When Ta5NbC2N4 (Amm2) is calculated with SCAN+rVV10 (remark: doubtful: it includes the strain energy of another functional's geometry), the formation energy from the elements is -1.02 eV per atom. When Sr2AlO4 (I4/mmm) is calculated with RPA@r²SCAN, the formation energy from the elements is -2.93 eV per atom. We ran PET-OMat-S (machine-learned potential) on Y2HfNbSi2 (P-4m2) and found that its formation energy from the elements is -0.65 eV per atom. When Al3GaTeSe2S (Pm) is calculated with HSE06+D3(BJ), the formation energy from the elements is -0.71 eV per atom.